Computed values

formula; symmetry; system; theory; remark; ¹³⁹La isotropic hyperfine coupling constant [MHz]; anisotropic HF constant b of ¹³⁹La (defined by A∥ = a + 2b) [MHz]
hexagonal lanthanum(III) oxide; P3̄m1; Zr–vacancy defect pair (ZrLa–VO), charge 0, spin 1/2, on the O site with 4 La at a mean 2.39 Å, about Cs symmetry, nucleus: La with 7 O at 2.37 to 2.88 Å, 3.62 Å from the atom with the most spin, mean of 2 alike; PBEsol on HSE06 geometries; "hardly checked against measurements for such a metal; this charge is never the stable one; the orbital term is left out, and may be large; the isotropic part lacks core polarization"; -7.22; 2.64